2H-MoS2 (P63/mmc, No. 194), Re–H complex (Re_Mo–H_i), 2H polytype, at the measured lattice, charge 0, atom: S with 1 H at 1.39 Å, 2 Mo at 2.45 Å and 1 Re at 2.87 Å, 1.4 Å from the defect
functional: r²SCAN ΔSCF
remark: such values missed their lab check, which had only other elements
ΔE_B(S 2p) relative to the perfect crystal: 0.37 eV
initial-state S 2p binding-energy shift with respect to the pristine crystal: 0.19 eV
final-state contribution to the S 2p core-level shift relative to the perfect crystal: 0.18 eV

amorphous SiO2 on single-layer MoS2, S atom (bonded to 3 Mo at 2.35 to 2.36 Å; 1.0 Å from the defect's centre; 1.6 Å into the monolayer MoS2 from the interface) at an S vacancy (charge 0; 1.5 Å into the monolayer MoS2 from the interface) in a stack
functional: PBEsol ΔSCF on HSE06+D3(BJ) geometries
remark: atoms' shifts narrowly missed their lab check; one small model of the interface; includes a wider rearrangement of the stack; atoms move off their sites
S 2p core-level shift (CLS) referenced to the same atom in the defect-free cell: -0.10 eV
contribution of initial-state effects to the sulfur 2p XPS shift compared with the same atom without the defect: -0.13 eV
S 2p ΔBE, final-state part (with defect minus without, same atom): 0.03 eV